CaAg4Al in Cmmm by revTPSS → V/N 19.6 A^3/atom